{"formula": "orthorhombic Sr4TaSbN2O6", "sg": "Amm2", "xc": "vdW-DF-cx", "remark": "doubtful: it includes the strain energy of another functional's geometry", "energy of mixing ΔE_mix (reference states: Sr2TaNO3 and Sr2SbNO3, both in space group Cmcm) [meV/atom]": -26.47}
{"formula": "Rh2CoSb", "sg": "I4/mmm", "case": "(100) surface, 7.9 Å film", "xc": "DFT (PBEsol)", "γ_surf [J/m^2]": 1.97}